Simulation summary

According to r²SCAN, the Mössbauer signal from 193Ir nuclei in Zn2IrSr (#63) has a quadrupole splitting (QS) at the Ir site of 1.46 mm/s, a Vzz(Ir) of 9.42 ×10²¹ V/m² and an iridium electric field gradient (EFG) asymmetry parameter of 0.20.

At the r²SCAN level, Ti2VSe4 (Cm) shows a convex hull distance ΔE_hull of 34 meV per atom.

At the HSE level, NiHg2Cs2Br8 (#12) shows a calculated Eg (direct) of 2.96 eV and a calculated band gap with SOC of 2.94 eV.

According to HSE, a N vacancy in Sc2YN3 (#164) (at (0, 0, 0.5) on the 1b Wyckoff position) has an E(3+/2+) - E_VBM of 0.10 eV and an E_CBM - E(3+/2+) of 0.81 eV.